Q: What does DD-r2SCAN give for a Na dopant on a Mg site (Na_Mg) in magnesium oxide (spin-polarized, total moment 1 μB at charge state 0 and 0 μB at charge state -1) (remark: from an extrapolated curve; such values missed their lab check)?
A: The E(q = 0, R_eq of q = -1) − E(q = 0, R_eq of q = 0) is 1.29 eV and the Huang–Rhys factor for lattice relaxation after the charge-state change -1 → 0, evaluated in charge state 0 is 20.

Q: What does harmonic transition-state theory on optB88-vdW//rev-vdW-DF2 give for the surface step chd* → cyclo[CH2CHCHCHCHCH]* + H* on the Ru(0001) surface carrying 2.9 preadsorbed PF3 per nm² (1.02 nm² cell, chd: 1,3-cyclohexadiene) (remark: the same calculation in rev-vdW-DF2 missed its lab check on clean surfaces' barriers; any barrier to entering the layer is left out; may be too fast, as any rise to the separated fragments isn't counted)?
A: The log10(s_r) at 300 °C, with s_r the reactive sticking coefficient without blocking by the layer is 0.0.

Q: What does PBEsol on HSE06 geometries give for the vacancy-La pair (V_O–La_Hf) in hafnium oxide (Pca21) (charge 0, spin 1/2, on the O site with 3 Hf at a mean 2.10 Å, about C1 symmetry, nucleus: Hf with 7 O at 2.02 to 2.26 Å, 3.5 Å from the atom with the most spin) (remark: the electron may be partly the host's own)?
A: The Voronoi atomic spin population ρ is 0.009 electrons.

Task: estimate the RPBE//rev-vdW-DF2 result for Mo(CH2CHCH2)4* → Mo(CH2CHCH2)3(CH2CHCH)* + H* on Mo(110) with 11.4 × 10¹⁴ H atoms/cm² present beforehand (in-plane cell area 1.75 nm²) (remark: any barrier to entering the layer is left out).
Answer: transition-state energy referenced to the vapor-phase reactant 1.13 eV

Q: What does transition-state theory on r2SCAN+rVV10 give for one Cl2 molecule in SiO2 glass with six Si atoms per OH group (represented by Si36O75H6) (closest guest–host pair Cl···H at 2.31 Å, in one cell's bottleneck centred 0.73 Å from the nearest atom of the glass without the guest) (remark: not checked against measurements; the glass is a bond-switching model; may hold only below about 10^3 Pa; uncertain by an order of magnitude or more; a real film may be far more permeable)?
A: The log10 permeability coefficient (mol m⁻¹ s⁻¹ Pa⁻¹) for that cell at 25 °C, dilute gas is -31.7.

Task: estimate the TASK result for a V_O + NH complex near the a-HfO2/a-SiO2 interface (1.2 Å deep in a-HfO2, measured from interface 1) (remark: one site in one model; a metastable level in HSE06; its depth differs with its charge; the same calculation in HSE06 missed its lab check).
Answer: thermodynamic transition level ε(+1/0) relative to the valence band maximum of amorphous HfO2 0.24 eV

Task: estimate the optB88-vdW on rev-vdW-DF2 geometries result for an ordered monolayer of the phosphonic acid C12H27O3P (R-PO(OH)2 → RPO3H* + ½ H2, R = dodecyl) on clean NiAl(110) surface (remark: this kind of calculation missed its lab check).
Answer: surface density that minimises the energy per molecule, of the two values 3.46 and 4.33 4.33 molecules/nm²

Q: What does PBEsol (partly with r2SCAN force constants) + T-matrix and Boltzmann transport give for a La dopant on an In site (La_In) in indium arsenide (electrically neutral) (remark: the same calculation in r2SCAN missed its lab check; from a small supercell, whose images affect the defect strongly; the host's gap nearly or wholly closes in this functional)?
A: The defect concentration giving Δκ_L/κ_L,0 = −10% at 300 K is 1.9e+18 per cm³ and the defect concentration giving Δκ_L/κ_L,0 = −50% at 300 K is 5e+19 per cm³.

Task: estimate the transition-state theory on HSE06-D3(BJ)//r2SCAN+rVV10 result for the ligand transfer F* + BBr3 → Br* + BFBr2, which hands Br to a top Si atom (originally bonded to 3 O and 1 F) on a-SiO2 surface, F surface density 4.1 nm⁻² (surface area of 1.45 nm² per cell) (remark: r2SCAN+rVV10 missed its lab check on barriers; one patch of a glass that a learned potential made; the surface is metastable, as it has a lower form).
Answer: log10 of the rate in s⁻¹ at which a free site reacts over the barrier with the gas at 1 Torr, 150 °C -12.2, log10 of the rate in s⁻¹ at which a free site reacts over the barrier with the gas at 1 Torr, 250 °C -9.8, log10 of the rate in s⁻¹ at which a free site reacts over the barrier with the gas at 1 Torr, 350 °C -8.1, log10 k_ads→TS (s⁻¹) at 150 °C, adsorbed state as reactant -7.5, log10 k_ads→TS (s⁻¹) at 250 °C, adsorbed state as reactant -3.8 and log10 k_ads→TS (s⁻¹) at 350 °C, adsorbed state as reactant -1.3

Q: What does HSE06 on r2SCAN geometries give for AlN (P63mc) with C on 6.25% of the Al sites (3.0×10²¹ cm⁻³) (periodic array of neutral dopants, at the undoped r2SCAN lattice, site symmetry m, no spin-orbit coupling) (remark: not checked against measurements)?
A: The calculated band-centre energy of the second-lowest majority-spin gap-state band, referenced to the VBM is 2.99 eV, the calculated lowest energy of the second-lowest majority-spin impurity band in the forbidden gap, measured from the valence-band maximum is 2.83 eV, the calculated E_max of the second-lowest majority-spin gap-state band above the VB edge is 3.10 eV, the band filling of the second-lowest majority-channel impurity band inside the gap is 100 %, the C-projected weight of the second-lowest majority-spin impurity band within the bandgap is 48 % and the site-projected weight on the neighbors of C (second in-gap impurity band from the bottom, majority spin) is 32 %.

Q: What does HSE06 hybrid DFT give for a Ga vacancy with added H near the interface of Al2O3 on GaN(0001) (0.8 Å into the GaN from interface 1, the Ga face, (0001), of GaN against Al2O3) (remark: one site in one model; not checked against measurements)?
A: The binding energy of H relative to a free H atom (positive if bound), charge state -1 before and after binding is 4.95 eV.

Q: What does ωB97M(2) with measured sublimation enthalpies give for the reaction Cu(hfac)2(g) + 2 Al(CH3)3(g) → Cu(s) + 2 Al(hfac)(CH3)2(g) + 2 CH3(g) (hfac: hexafluoroacetylacetonate) (remark: the same calculation in ωB97M-V missed its lab check)?
A: The ΔH_r at 298 K is -1.37 eV.